Calculations on the etch step (*N)2(*NH)Si(OCH3) + HF(g) + H2O(g) → (*N)2(*NH)SiF + CH3OH(g) + H2O(g) (HF replacing OCH3, with H2O as the proton's relay) on β-Si3N4(0001) with a mixed termination of 6.0 NH2 nm⁻² and 6.0 NH nm⁻² (lateral cell size: 1.50 nm²) with r2SCAN+rVV10 (remark: a proton is already shared or passed in the adsorbed state) yield a ZPE correction to the activation energy from the adsorbed state of 0.08 eV and a zero-point energy correction to the co-adsorption energy of the two reactant molecules of 0.15 eV. Calculations on the etch step (*O)2Si(OH)2 + H2O(g) → (*O)Si(OH)3 + *OH (H2O breaking the Si-O back bond, with a neighbouring group of the surface as the proton's relay; once the site has reacted with 1 H2O) on α-cristobalite SiO2(101) slab terminated by 4.9 single Si–OH groups per nm² of surface (lateral cell size: 1.63 nm²) with r2SCAN+rVV10 yield a ZPE correction to the activation energy from the adsorbed state of -0.09 eV, a ZPE correction to the transition-state energy relative to the separated reactants of 0.02 eV, a ZPE correction to the reactant adsorption energy of 0.12 eV and a zero-point energy correction to the reaction energy relative to the separated reactants of 0.06 eV. With r2SCAN+rVV10, we obtain for the reaction GeH3SiH3(g) → GeH3* + SiH3* (dissociative adsorption) at the two atoms of one dimer (bare Si and bare Si) on otherwise chlorine-terminated Si(001)-2×1 surface (computational cell spanning 2.36 nm^2) a zero-point energy correction to the activation barrier from the adsorbed state of 0.00 eV, a zero-point energy correction to the transition-state energy relative to the separated reactants of 0.00 eV, a zero-point energy correction to the adsorption energy before reaction of 0.01 eV and a ZPE correction to the reaction energy, separated reactants to product of 0.06 eV.